Simulation summary

An O atom (bonded to 3 Ga; 3.90 Å from the defect) at an O vacancy (charge +2; the missing O was bonded to 4 Ga; nearest metals Ga at 2.1 Å, Ga at 2.1 Å, Ga at 2.3 Å, Ga at 2.4 Å and Ga at 3.1 Å) in amorphous Ga₂O₃ (a-Ga₂O₃) was studied in r2SCAN (remark: such values missed their lab check; a learned potential made the glass), where its ¹⁷O quadrupolar coupling constant C_Q equals 5.79 MHz and its η (EFG) equals 0.62.
The band of the umbrella of SiH3 bonded to Si (one mode per cell) at the reacting site after the step Si2H6(g) → Si2H5* + H* (at the two atoms of one dimer (bare Si and bare Ge)) on Si(001)-2×1 with adsorbed H on all spectator sites (2.4 nm² supercell) was studied in r²SCAN+rVV10 (remark: not checked against measurements; the product may have lower forms), where its IIR per cell (E ⊥ surface) equals 3.8 km/mol.
A complex of a silicon-on-hafnium antisite defect and a silicon-on-hafnium antisite defect in hafnon (HfSiO₄) (charge +2, spin 1, about C1 symmetry, nucleus: Si with 4 O at 1.60 to 1.70 Å, 1.7 Å from the atom with the most spin) was studied in r²SCAN on HSE06 geometries (remark: the isotropic part lacks core polarization), where its isotropic hyperfine constant a(²⁹Si) equals 17.3 MHz and its anisotropic HF interaction constant b for ²⁹Si (defined by A∥ = a + 2b) equals -0.40 MHz.
An ordered monolayer of the amine C10H6F17N (R-NH2 → RNH2*, R = 1H,1H,2H,2H-perfluorodecyl) on clean rhodium (111) surface (molecules packed at 3.22 per nm², 2 to a cell) was studied in optB88-vdW on rev-vdW-DF2 geometries (remark: not checked against measurements), where its reaction energy per molecule relative to the uncoated surface and gas-phase molecules (negative = favorable) equals -2.31 eV.
A Mo atom (bonded to 2 O and 2 Cl, and to 2 N of the surface) of intact adsorbed MoO2Cl2 on (NH₂ + H)/AlN(101̄0) (one Al-NH₂ bond per top Al, one N-H bond per top N) (surface coverage 1.08 nm⁻²) was studied in PBEsol ΔSCF on r²SCAN+rVV10 geometries (remark: its lab check passed, but had no case like this; its calibration, in a metal, may not carry over; less sure, as electrons probably drifted into a level that the hole pulls down; functionals disagree widely; less sure for a transition metal in a compound), where its Mo 3d5/2 BE (vs. E_vac of the adsorbate-free surface, one-point calibration to experiment) equals 235.59 eV.
Within ωB97X-D3(BJ), gaseous Y(NMe2)2(OH)⁻ (doublet, anion of: bis(dimethylamido)(hydroxo)yttrium) is found to have an Y partial atomic charge (Hirshfeld) of 0.20 e, a Hirshfeld partial charge on each N(CH3)2 ligand of -0.42 e, a Hirshfeld charge of the hydroxo ligand of -0.37 e, a Hirshfeld Nα − Nβ for the Y atom of 0.88, a Hirshfeld spin population on each NMe2 ligand of 0.05 and an integrated spin density on the OH ligand (Hirshfeld partitioning) of 0.01.
The reaction BH* → B* + H* (decomposition of an adsorbed fragment; the group's H moves to a surface Si atom that is two bonds from its site) bridging the two atoms of one dimer (Si and Si) on otherwise clean Si₀.₅Ge₀.₅(001)-2×1 with its in-plane lattice constant fixed to that of Si (strain −2.0%) (surface cell area 2.36 nm²) was studied in transition-state theory on RPBE//r²SCAN+rVV10 (remark: r2SCAN+rVV10 missed its lab check on barriers; may be too high, as neighbouring dimers tilt alike at a saddle; one random arrangement of the alloy), where its decadic logarithm of the kinetic constant for passing over the barrier, k in s⁻¹, at 400 °C equals 2.5, its decadic logarithm of the kinetic constant for passing over the barrier, k in s⁻¹, at 600 °C equals 5.0, its decadic logarithm of the kinetic constant for passing over the barrier, k in s⁻¹, at 800 °C equals 6.5 and its decadic logarithm of the kinetic constant for passing over the barrier, k in s⁻¹, at 1000 °C equals 7.6.
Within RPBE//rev-vdW-DF2, the dissociation of adsorbed Ni(CO)₄ into adsorbed Ni(CO)₃ and CO on mixed Ni/Si-terminated NiSi(111) precovered with 7.8 nickel atoms per nm² (1.16 nm² surface supercell) (remark: the saddle is mainly another motion than the bond's breaking; the clean surface's value is doubtful) is found to have a transition-state energy relative to that on the clean surface, both referenced to the gas phase of -1.93 eV.
Within r2SCAN, cubic InAs (space group F4̄3m) (biaxial tension, εxx = εyy, σzz = 0, z ⊥ (111)) is found to have a minimum phonon frequency over q-points commensurate with a small supercell at a biaxial strain of 16% (excluding acoustic modes at Γ, imaginary given as negative) of 1.10 THz.
The band of the symmetric C-H stretch of CH3 bonded to Al (one mode per cell) at the reacting site before the step O-AlMe(OiPr)* + H2O → O-Al(OH)(OiPr)* + CH4 (earlier: AlMe2(OiPr) monomer binds at O-H and loses Me as CH4) on amorphous InGaZnO4 with 6.9 OH per nm² (1.2 nm² cell) was studied in PBEsol (remark: such values missed their lab check in r2SCAN+rVV10; one small patch, and a learned potential made the glass), where its harmonic vibrational frequency equals 2946 cm^-1.
Within PBEsol, atomic P_ads on the (111) face of cubic Cu (space group Fm3̄m) (P adsorbed at the A-type step (close-packed, square microfacet) of unreconstructed (557), terrace width 12.4 Å, 7.6 Å of step per P, coordinated to 2 Cu at the step foot, 2 at the step edge and 1 on the terrace) (remark: converged only to about 0.04 eV) is found to have a work function change relative to the clean surface of 0.14 eV.
Within binary-encounter-Bethe (BEB) theory on G0W0 levels//ωB97X-D3(BJ), gaseous SnMe3(OH) (name: hydroxotrimethyltin) (remark: not checked against measurements) is found to have an electron-impact ionisation rate coefficient for Maxwellian electrons at kT = 2 eV of 3.2e-16 m³/s, an electron-impact ionisation rate coefficient for Maxwellian electrons at kT = 3 eV of 2.9e-15 m³/s, an electron-impact ionisation rate coefficient for Maxwellian electrons at kT = 5 eV of 2e-14 m³/s and an electron-impact ionisation rate coefficient for Maxwellian electrons at kT = 10 eV of 1.1e-13 m³/s.
Within r²SCAN on r²SCAN+rVV10 geometries, Sn-substituted 2H-WS₂ (P63/mmc, 4.17% of W replaced, N_Sn = 7.7×10²⁰ cm⁻³) (non-SOC calculation, bulk layered phase, ordered array of charge-neutral dopants, undoped lattice constants from r2SCAN+rVV10) (remark: not checked against measurements; its carriers are neither clearly free nor bound; the valence band edge is ill-defined) is found to have a dopant-induced energy shift of the lowest-lying state split from the valence-band edge of -0.580 eV, a spectral weight of the lowest sublevel of the split valence band edge of 9 %, a doping shift ΔEv of the second-lowest-energy component of the split VB edge of -0.054 eV and a SW of the 2nd-lowest VBM sublevel of 80 %.
the α-quartz SiO₂(0001) slab with 9.7 F per nm², in which 4.2 O per nm² had each been exchanged for 2 F (surface unit cell of 1.44 nm²) was studied in r²SCAN+rVV10 (remark: from a provisional projection), where its initial mean ICOHP of intact Si–O backbonds, surface Si later bonded to 1 added F equals -9.15 eV and its back-bond strength as mean ICOHP after modification, intact Si–O bonds of surface Si bonded to 1 added F equals -9.29 eV.
Within LDA on r²SCAN+rVV10 geometries, a ferroelectric o-phase (Pca21) Hf₀.₅Zr₀.₅O₂ (001) layer between two grounded N-terminated TiN (111) contacts (8 cation planes thick, ordered alloy, rock-salt TiN strained to fit the film, abrupt single-domain model, polarization counted from cubic fluorite, with 1/2 O added and 1/2 H added for each outermost cation at its top interface) (remark: not checked against measurements; an electrode reconstructed) is found to have an average electron barrier of the two contacts, poled up minus poled down of -1.45 eV and an energy difference between the two polarisation directions (upward minus downward) of 0.62 J/m2.
An O atom (bonded to 1 In and 3 Zn; 2.98 Å from the defect) at interstitial H (charge +1; as a hydroxyl; nearest metals Zn at 2.4 Å, In at 2.5 Å, In at 2.6 Å, In at 2.7 Å and In at 3.0 Å) in amorphous In-Ga-Zn oxide (In:Ga:Zn = 5:1:6) was studied in r2SCAN (remark: not checked against measurements; a learned potential made the glass; the structure isn't a minimum in HSE06; without the cell's charged background, about 0.2 eV higher per unit of positive charge; with the core hole its sign may differ), where its initial-state chemical shift of the O 1s binding energy from its mean in the defect-free film equals 0.22 eV and its initial-state contribution to the O 1s binding energy shift, referenced to the same atom with no defect present equals 0.22 eV.
One H2 molecule in non-crystalline Y₂O₃ (at one cell's bottleneck, in a ring of 5 Y and 5 O atoms, centred 1.3 Å from the nearest atom of the undisturbed glass, closest contact H to O 1.81 Å, at the transition state) was studied in r²SCAN+rVV10 (remark: a learned potential made the glass; bonds of the glass change; for the intact gas, which may also react with the glass), where its net Bader charge on the molecule equals -0.09 e, its intramolecular bond length equals 0.782 Å, its maximum host-atom displacement equals 1.05 Å and its glass strain energy equals 1.00 eV.
an m-Hf₀.₅Zr₀.₅O₂ (1̄11) slab in vacuum (P21/c, 6 cation layers) (Hf/Zr alternating plane by plane, clean surfaces, 1 substitutional Mg at Hf sites with 1 O vacancy in a 44 Å² lateral cell, dopants in the second cation layer from the surface) was studied in LDA on r²SCAN+rVV10 geometries (remark: the same calculation in r2SCAN+rVV10 missed its lab check; includes a move of the O vacancy to the surface), where its Mg dopant segregation energy from the center of the film (negative favors segregation) equals -0.814 eV per Mg.
Within PBE0-D3(BJ)/SMD//B3LYP-D4 with 12 explicit outer waters, the aqueous-phase process [Pb(C₂HO₄)(H₂O)₂]⁺ + H₂O → [Pb(C₂O₄)(H₂O)₃] + H⁺ (ligand, in any protonation state: oxalate) (remark: the same calculation in ωB97M-V/SMD missed its lab check; the method's mean absolute error on like measurements is 2.2 log units) is found to have a pKa (25 °C) of -1.3.
The etch step (*Ge)SiH2Cl + H2O(g) → *GeH + SiH2Cl(OH)(g) (H2O breaking the last Si-Ge back bond) on Ge(111) with a single hydrogen atom chemisorbed on each first-layer germanium atom (1.25 nm² supercell) was studied in r²SCAN+rVV10, where its zero-point contribution to the activation barrier measured from the adsorbed reactant equals 0.01 eV, its zero-point energy difference, transition state minus isolated reactants equals 0.06 eV, its ZPE correction to the reactant adsorption energy equals 0.05 eV and its ZPE contribution to the overall reaction energy (reactants and products both separated) equals -0.01 eV.
Yttrium on the iridium site in orthorhombic IrSi (space group Pnma) was studied in r2SCAN, where its Y Bader charge equals 1.64 e, its Y magnetic moment equals 0 Bohr magnetons, its Ω_rel equals 15.7 Å³, its minimum Y-Si distance equals 2.69 Å and its minimum Y-Ir distance equals 2.78 Å.
The 13 O atoms (those within 4 Å of the defect) at an O vacancy holding one H (charge -1; as H on metal; the missing O was bonded to 3 In and 1 Zn; nearest metals In at 2.0 Å, Zn at 2.2 Å, In at 2.3 Å, In at 2.3 Å and Ga at 3.0 Å) in amorphous In-Ga-Zn-O (In:Ga:Zn = 3:1:1) was studied in r2SCAN (remark: not checked against measurements; a learned potential made the glass; it may ionize in a larger cell; metals trap two of the electrons, and in HSE06 such forms are almost never as stable as charge +1; includes a lasting rearrangement of the glass; without the cell's charged background, about 0.2 eV higher per unit of positive charge), where its mean initial-state O 1s core-level shift (CLS) in binding energy vs. the same atoms without the defect equals 0.04 eV.
solid Al2(C5H10N)2(Me)4 (C5H10N has SMILES [NH-]C1CCCC1) (molecular crystal, space group P41212, 4 formula units per primitive cell) was studied in rev-vdW-DF2, where its calculated density equals 1.099 g/cm^3, its lattice constant a equals 11.918 Å and its lattice constant c equals 12.015 Å.
Within DD-PBE0 on HSE06 geometries, Ga on Ge's site next to Si on Ge's site in rutile GeO2 (space group P42/mnm) (charge +1, spin 1, about Cs symmetry, nucleus: Si with 6 O at 1.73 to 1.85 Å, part of the defect, 4.62 Å from the atom with the most spin) is found to have a site spin magnetisation (Voronoi-cell integration) of -0.011 electrons.